DFT results

vitreous InGaZnO4, reaction Zn-O + HBr → Zn-Br + H-O of one molecule with one Zn-O bond, site: one bond selected for low TS energy, length: 2.05 Å, attacked Zn neighbours: 4 O, leaving O neighbours: 2 Ga + 2 Zn, angles to the bond at O: 99°, 113°, 126° by r²SCAN+rVV10 (remark: this method missed its lab check on reaction energies; a learned potential made the glass; other bonds change too; the search is unsure in glasses with a metal; the molecule falls apart with no barrier) -> reaction free energy ΔG (T = 25 °C, p = 1 bar for each gas) 0.43 eV, reaction free energy ΔG (T = 400 °C, p = 1 bar for each gas) 1.02 eV, reaction free energy ΔG (T = 900 °C, p = 1 bar for each gas) 1.79 eV
B/P co-doped amorphous silica (3 B and 2 P per 14 Si, Si28B6P4O75 supercell), reaction P=O + H2 → P(H)-OH of one molecule with one P=O bond, at one 1.46 Å bond picked as typical, with the attacked P bonded to 4 O, and the double bond's O to 1 P by r²SCAN+rVV10 (remark: this method missed its lab check on reaction energies; the glass is a bond-switching model) -> reaction free energy ΔG (T = 25 °C, p = 1 bar for each gas) 1.21 eV, reaction free energy ΔG (T = 400 °C, p = 1 bar for each gas) 1.70 eV, reaction free energy ΔG (T = 900 °C, p = 1 bar for each gas) 2.37 eV
amorphous hydrogenated silicon with 10 at.% hydrogen content (simulated as H12Si108), reaction Si-H + CH3OH → Si-OCH3 + H2 of one molecule with one Si-H bond, at a single 1.5 Å bond chosen to give a low transition state, with the attacked Si bonded to H at 1.50, Si at 2.35, Si at 2.45 and Si at 2.49 Å and the departing H bonded to 1 Si by r²SCAN+rVV10 (remark: this method missed its lab check on reaction energies; a learned potential made the glass; some cells of the glass have a lower form; counted from a lower form of the glass) -> ΔG_rxn (25 °C, gas-phase byproduct, each gas at 1 bar) -0.72 eV, ΔG_rxn (400 °C, gas-phase byproduct, each gas at 1 bar) -0.51 eV, ΔG_rxn (900 °C, gas-phase byproduct, each gas at 1 bar) -0.29 eV
standard-density a-SiO2 network prepared by the bond-switch technique, reaction Si-O + HCl → Si-Cl + H-O of one molecule with one Si-O bond, site selected as typical, Si–O distance 1.62 Å, first shell of 4 O for the attacked Si and 2 Si for the leaving O, Si–O–Si = 156° by r²SCAN+rVV10 (remark: this method missed its lab check on reaction energies; the glass is a bond-switching model; the attacked bond doesn't fully break) -> reaction free energy ΔG (T = 25 °C, p = 1 bar for each gas) 1.81 eV, reaction free energy ΔG (T = 400 °C, p = 1 bar for each gas) 2.41 eV, reaction free energy ΔG (T = 900 °C, p = 1 bar for each gas) 3.18 eV
vitreous Ta3N5, reaction Ta-N + HBr → Ta-Br + H-N of one molecule with one Ta-N bond, for one 2 Å Ta–N bond chosen for its low-energy transition state, attacked Ta coordinated by 5 N, leaving N by 3 Ta, Ta–N–Ta angles 113° and 137° to that bond by r²SCAN+rVV10 (remark: this method missed its lab check on reaction energies; a learned potential made the glass; other bonds change too; the search is unsure in glasses with a metal; the molecule splits at another bond first; the attacked bond doesn't fully break) -> reaction free energy ΔG (T = 25 °C, p = 1 bar for each gas) 0.98 eV, reaction free energy ΔG (T = 400 °C, p = 1 bar for each gas) 1.62 eV, reaction free energy ΔG (T = 900 °C, p = 1 bar for each gas) 2.45 eV
Si52N56H16 model of Si-rich a-SiN:H with 13% hydrogen content, reaction Si-H + HCl → Si-Cl + H2 of one molecule with one Si-H bond, attack at Si bearing 1 H and 3 N, leaving H attached to 1 Si, at one 1.48 Å bond selected for a low-energy TS by r²SCAN+rVV10 (remark: this method missed its lab check on reaction energies; the glass is a bond-switching model) -> ΔG_rxn (25 °C, gas-phase byproduct, each gas at 1 bar) -0.80 eV, ΔG_rxn (400 °C, gas-phase byproduct, each gas at 1 bar) -0.71 eV, ΔG_rxn (900 °C, gas-phase byproduct, each gas at 1 bar) -0.61 eV
amorphous Si40C44H60 (SiC:H, [H] = 42 at.%), reaction Si-CH3 + CH3OH → Si-OCH3 + CH4 of one molecule with one Si-CH3 bond, for cleavage of one typical Si–C bond of length 1.88 Å, Si center bound to 4 C, departing C bound to 3 H and 1 Si, angles at C of 106°, 108° and 120° to the bond by r²SCAN+rVV10 (remark: this method missed its lab check on reaction energies; the glass is a bond-switching model) -> ΔG_rxn (25 °C, gas-phase byproduct, each gas at 1 bar) -1.23 eV, ΔG_rxn (400 °C, gas-phase byproduct, each gas at 1 bar) -1.11 eV, ΔG_rxn (900 °C, gas-phase byproduct, each gas at 1 bar) -0.94 eV
amorphous SiOCN containing 11 atomic percent hydrogen (modeled as Si40O40N18C10H14), reaction Si-C + HBr → Si-Br + H-C of one molecule with one Si-C bond, at one 1.98 Å Si–C bond chosen for both a low-energy transition state and a low-energy product, with the attacked Si bonded to 2 O, 1 N and 1 C and the leaving C bonded to 2 H and 2 Si at 97°, 109° and 140° to the bond by r²SCAN+rVV10 (remark: this method missed its lab check on reaction energies; the glass is a bond-switching model) -> reaction free energy ΔG (T = 25 °C, p = 1 bar for each gas) -2.08 eV, reaction free energy ΔG (T = 400 °C, p = 1 bar for each gas) -1.53 eV, reaction free energy ΔG (T = 900 °C, p = 1 bar for each gas) -0.81 eV
vitreous GeSe, reaction Ge-Ge + H2 → Ge-H + H-Ge of one molecule with one Ge-Ge bond, one scissile bond of 2.65 Å chosen for a low-energy transition state, 2 Se and 2 Ge around the attacked Ge, 2 Se and 2 Ge around the leaving Ge at 92°, 114° and 116° to the scissile bond by r²SCAN+rVV10 (remark: this method missed its lab check on reaction energies; a learned potential made the glass) -> reaction free energy ΔG (T = 25 °C, p = 1 bar for each gas) 1.21 eV, reaction free energy ΔG (T = 400 °C, p = 1 bar for each gas) 1.69 eV, reaction free energy ΔG (T = 900 °C, p = 1 bar for each gas) 2.33 eV
vitreous WO3, reaction W-O + H2S → W-SH + H-O of one molecule with one W-O bond, attack on the W of an WO5 unit at one 1.94 Å bond chosen for a low saddle point, leaving O shared by 2 W with a bridging angle of 105° by r²SCAN+rVV10 (remark: this method missed its lab check on reaction energies; a learned potential made the glass; other bonds change too; its cells are open ones, with large voids; the search is unsure in glasses with a metal; the attacked bond doesn't fully break; counted from a lower form of the glass) -> reaction free energy ΔG (T = 25 °C, p = 1 bar for each gas) -0.15 eV, reaction free energy ΔG (T = 400 °C, p = 1 bar for each gas) 0.45 eV, reaction free energy ΔG (T = 900 °C, p = 1 bar for each gas) 1.21 eV
vitreous LaAlO3, reaction Al-O + NH3 → Al-NH2 + H-O of one molecule with one Al-O bond, at a representative 1.79 Å Al–O bond, with the attacked Al coordinated by 4 O, and the leaving O by 2 Al and 1 La at 93° and 126° to that bond by r²SCAN+rVV10 (remark: this method missed its lab check on reaction energies; a learned potential made the glass; other bonds change too; the search is unsure in glasses with a metal; the attacked bond doesn't fully break; includes a lasting rearrangement of the glass) -> reaction free energy ΔG (T = 25 °C, p = 1 bar for each gas) 1.66 eV, reaction free energy ΔG (T = 400 °C, p = 1 bar for each gas) 2.31 eV, reaction free energy ΔG (T = 900 °C, p = 1 bar for each gas) 3.14 eV
porous OSG low-k dielectric (SiCOH) with Si:CH3 = 3:2 (represented by Si27C18O45H54), reaction Si-O + CH3OH → Si-OCH3 + H-O of one molecule with one Si-O bond, site selected as typical, Si–O distance 1.62 Å, first shell of 3 O and 1 C for the attacked Si and 2 Si for the leaving O, Si–O–Si = 150° by r²SCAN+rVV10 (remark: this method missed its lab check on reaction energies; the glass is a bond-switching model) -> reaction free energy ΔG (T = 25 °C, p = 1 bar for each gas) 0.65 eV, reaction free energy ΔG (T = 400 °C, p = 1 bar for each gas) 1.26 eV, reaction free energy ΔG (T = 900 °C, p = 1 bar for each gas) 2.03 eV
vitreous GeS2, reaction Ge-S + H2S → Ge-SH + H-S of one molecule with one Ge-S bond, attack on the Ge of an GeS3 unit at one 2.15 Å bond chosen for a low saddle point, leaving S shared by 2 Ge with a bridging angle of 105° by r²SCAN+rVV10 (remark: this method missed its lab check on reaction energies; a learned potential made the glass; the attacked bond doesn't fully break) -> reaction free energy ΔG (T = 25 °C, p = 1 bar for each gas) -0.40 eV, reaction free energy ΔG (T = 400 °C, p = 1 bar for each gas) 0.22 eV, reaction free energy ΔG (T = 900 °C, p = 1 bar for each gas) 1.00 eV
amorphous La2Hf2O7, reaction Hf-O + H2 → Hf-H + H-O of one molecule with one Hf-O bond, at one 1.98 Å bond picked for a low transition state, with the attacked Hf bonded to 6 O, and the leaving O to 1 Hf and 2 La at angles of 106° and 128° to the bond by r²SCAN+rVV10 (remark: this method missed its lab check on reaction energies; a learned potential made the glass; other bonds change too; the search is unsure in glasses with a metal; the attacked bond doesn't fully break; the energy may include a settling of the glass) -> reaction free energy ΔG (T = 25 °C, p = 1 bar for each gas) 1.06 eV, reaction free energy ΔG (T = 400 °C, p = 1 bar for each gas) 1.55 eV, reaction free energy ΔG (T = 900 °C, p = 1 bar for each gas) 2.21 eV
amorphous SiO2 containing one OH for every six silicon atoms (simulated as Si36O75H6), reaction Si-OH + CH3OH → Si-OCH3 + H2O of one molecule with one Si-OH bond, for one reaction site picked to give a low-energy transition state, where O joining 1 H and 1 Si at 120° is displaced from Si bonded to 4 O, breaking a 1.61 Å bond by r²SCAN+rVV10 (remark: this method missed its lab check on reaction energies; the glass is a bond-switching model) -> ΔG_rxn (25 °C, gas-phase byproduct, each gas at 1 bar) 0.01 eV, ΔG_rxn (400 °C, gas-phase byproduct, each gas at 1 bar) 0.09 eV, ΔG_rxn (900 °C, gas-phase byproduct, each gas at 1 bar) 0.19 eV
vitreous HfSiO4, reaction Si-O + H2S → Si-SH + H-O of one molecule with one Si-O bond, attack on the Si of an SiO4 unit at one 1.6 Å bond chosen for a low saddle point, leaving O shared by 2 Si with a bridging angle of 130° by r²SCAN+rVV10 (remark: this method missed its lab check on reaction energies; a learned potential made the glass; the search is unsure in glasses with a metal; the molecule splits at another bond first; the attacked bond doesn't fully break) -> reaction free energy ΔG (T = 25 °C, p = 1 bar for each gas) 0.38 eV, reaction free energy ΔG (T = 400 °C, p = 1 bar for each gas) 1.01 eV, reaction free energy ΔG (T = 900 °C, p = 1 bar for each gas) 1.81 eV